* gas-phase dissociative ionization e⁻ + InCl2(StBu) → InCl2 + StBu⁺ (rearranged) + 2 e⁻: r2SCAN-D4//ωB97X-D3(BJ) (remark: not checked against measurements) thermochemical threshold energy at 0 K 9.02 eV
* the gas-phase dissociative electron attachment e⁻ + GeH2(NMe2) → GeH(NMe2) + H⁻: ωB97M-V//ωB97X-D3(BJ) (remark: not checked against measurements) thermochemical threshold energy at 0 K 0.87 eV
* the gas-phase dissociative ionization e⁻ + ZrH3Cl → ZrH2Cl⁺ + H + 2 e⁻: B2GP-PLYP-D3(BJ)//ωB97X-D3(BJ) (remark: not checked against measurements) thermochemical threshold energy at 0 K 10.46 eV
* the gas-phase dissociative ionization e⁻ + AlMe(tBu) → Al(tBu)⁺ + CH3 + 2 e⁻: ωB97M-V//ωB97X-D3(BJ) (remark: not checked against measurements) thermochemical threshold energy at 0 K 8.72 eV
* gas-phase dissociative ionization e⁻ + SnH2(NMe2) → SnH(NMe2) + H⁺ + 2 e⁻: B2GP-PLYP-D3(BJ)//ωB97X-D3(BJ) (remark: not checked against measurements) thermochemical threshold energy at 0 K 14.92 eV
* the gas-phase dissociative ionization e⁻ + Si(SiH3)F → Si(SiH3)⁺ + F + 2 e⁻: CCSD(T)//ωB97X-D3(BJ) (remark: not checked against measurements) thermochemical threshold energy at 0 K 13.61 eV
* reaction As(OH)3(g) + e⁻ → As(OH)2⁻(g) + OH(g): CCSD(T)//ωB97X-D3(BJ) (remark: not checked against measurements) thermochemical threshold energy at 0 K 3.15 eV
* gas-phase ion-pair formation e⁻ + GaMe2(StBu) → GaMe2⁺ + StBu⁻ + e⁻: r2SCAN-D4//ωB97X-D3(BJ) (remark: not checked against measurements) thermochemical threshold energy at 0 K 7.57 eV
* gas-phase dissociative ionization e⁻ + GeH3Ph → GeH2Ph⁺ + H + 2 e⁻: CCSD(T)//ωB97X-D3(BJ) (remark: not checked against measurements) thermochemical threshold energy at 0 K 10.37 eV
* e + IrH2F2 → H + IrHF2+ + 2e (dissociative ionization, gas phase): r2SCAN-D4//ωB97X-D3(BJ) (remark: not checked against measurements) thermochemical threshold energy at 0 K 12.74 eV
* the gas-phase dissociative electron attachment e⁻ + Ni(dmap)2 → Ni(dmap)⁻ + dmap, dmap: 1-dimethylamino-2-propoxo: r2SCAN-D4//ωB97X-D3(BJ) (remark: not checked against measurements; the double hybrid and the other functionals disagree; a ground state's spin is unsure) thermochemical threshold energy at 0 K 4.00 eV
* dipolar dissociation (DD) channel e⁻ + AlFI → F⁻ + [AlI]⁺ + e⁻ (gas phase): PBE0-D3(BJ)//ωB97X-D3(BJ) (remark: not checked against measurements) thermochemical threshold energy at 0 K 10.08 eV
* gas-phase dissociative electron attachment e⁻ + ZnCpCl → ZnCl + Cp⁻: B2GP-PLYP-D3(BJ)//ωB97X-D3(BJ) (remark: not checked against measurements) thermochemical threshold energy at 0 K 1.09 eV
* the gas-phase ion-pair formation e⁻ + ZnMe(OtBu) → ZnMe⁻ + OtBu⁺ (rearranged) + e⁻: ωB97M-V//ωB97X-D3(BJ) (remark: not checked against measurements) thermochemical threshold energy at 0 K 8.85 eV
* gas-phase electron-impact dissociative ionization BFCl + e⁻ → Cl⁺ + BF + 2e⁻: B2GP-PLYP-D3(BJ)//ωB97X-D3(BJ) (remark: not checked against measurements) thermochemical threshold energy at 0 K 15.78 eV
* gas-phase dissociative ionization e⁻ + CoCp(NH3) → CoCp + NH3⁺ + 2 e⁻: B2GP-PLYP-D3(BJ)//ωB97X-D3(BJ) (remark: not checked against measurements) thermochemical threshold energy at 0 K 11.44 eV
* gas-phase dissociative electron attachment e⁻ + ZrMeCl → ZrCl + CH3⁻: r2SCAN-D4//ωB97X-D3(BJ) (remark: not checked against measurements; a ground state's spin is unsure) thermochemical threshold energy at 0 K 3.02 eV
* the gas-phase dissociative electron attachment e⁻ + AlMe(OMe)2 → AlMe(OMe)⁻ + OCH3: PBE0-D3(BJ)//ωB97X-D3(BJ) (remark: not checked against measurements) thermochemical threshold energy at 0 K 3.62 eV
* the gas-phase dissociative ionization e⁻ + In(CF3)3 → In(CF3)2 + CF3⁺ + 2 e⁻: ωB97M-V//ωB97X-D3(BJ) (remark: not checked against measurements) thermochemical threshold energy at 0 K 11.45 eV
* gas-phase dissociative ionization e⁻ + AsCl2(NEt2) → AsCl(NEt2)⁺ + Cl + 2 e⁻: ωB97M-V//ωB97X-D3(BJ) (remark: not checked against measurements) thermochemical threshold energy at 0 K 9.96 eV
* gas-phase dissociative ionization e⁻ + Zr(SMe)4 → Zr(SMe)3⁺ (rearranged) + SMe + 2 e⁻: r2SCAN-D4//ωB97X-D3(BJ) (remark: not checked against measurements) thermochemical threshold energy at 0 K 9.82 eV
* electron-induced cleavage of a free BH(OH) molecule into neutral BH, the OH⁺ fragment ion and 2 outgoing electrons: ωB97M-V//ωB97X-D3(BJ) (remark: not checked against measurements) thermochemical threshold energy at 0 K 18.50 eV
* dipolar dissociation (DD) channel e⁻ + RhH(CO)2 → H⁻ + [Rh(CO)2]⁺ + e⁻ (gas phase): B2GP-PLYP-D3(BJ)//ωB97X-D3(BJ) (remark: not checked against measurements; a ground state's spin is unsure) thermochemical threshold energy at 0 K 10.30 eV
* dissociative ionization of gaseous BCl2(OH) to BCl2⁺ + OH + 2e⁻ by electron impact: CCSD(T)//ωB97X-D3(BJ) (remark: not checked against measurements) thermochemical threshold energy at 0 K 13.64 eV
* fragmentation of gaseous CF3CH2OH into CF3CH2 and OH⁻ upon electron capture, parent molecule: 2,2,2-trifluoroethanol: ωB97M-V//ωB97X-D3(BJ) (remark: not checked against measurements) thermochemical threshold energy at 0 K 2.33 eV
* gas-phase dissociative ionization e⁻ + NiCl2(thf) → NiCl(thf)⁺ + Cl + 2 e⁻, thf: tetrahydrofuran: B2GP-PLYP-D3(BJ)//ωB97X-D3(BJ) (remark: not checked against measurements) thermochemical threshold energy at 0 K 10.73 eV
* gas-phase ion-pair formation e⁻ + BMeCl2 → BCl2⁺ + CH3⁻ + e⁻: ωB97M-V//ωB97X-D3(BJ) (remark: not checked against measurements) thermochemical threshold energy at 0 K 11.76 eV
* gas-phase dissociative ionization e⁻ + SeMe(CF3) → Se(CF3)⁺ + CH3 + 2 e⁻: ωB97M-V//ωB97X-D3(BJ) (remark: not checked against measurements) thermochemical threshold energy at 0 K 12.76 eV
* the gas-phase ion-pair formation e⁻ + MoO(OH) → Mo(OH)⁺ + O⁻ + e⁻: CCSD(T)//ωB97X-D3(BJ) (remark: not checked against measurements; some of this molecule's thresholds have a large triples correction) thermochemical threshold energy at 0 K 12.97 eV
* electron-induced cleavage of a free FeI(CO) molecule into neutral FeI, the CO⁺ fragment ion and 2 outgoing electrons: r2SCAN-D4//ωB97X-D3(BJ) (remark: not checked against measurements; a ground state's spin is unsure) thermochemical threshold energy at 0 K 16.06 eV
* gas-phase dissociative ionization e⁻ + InCl2(dmp) → InCl(dmp) + Cl⁺ + 2 e⁻, dmp: 3-dimethylaminopropyl: r2SCAN-D4//ωB97X-D3(BJ) (remark: not checked against measurements) thermochemical threshold energy at 0 K 17.16 eV
* dipolar dissociation (DD) channel e⁻ + MoHF4 → H⁻ + [MoF4]⁺ + e⁻ (gas phase): CCSD(T)//ωB97X-D3(BJ) (remark: not checked against measurements) thermochemical threshold energy at 0 K 10.62 eV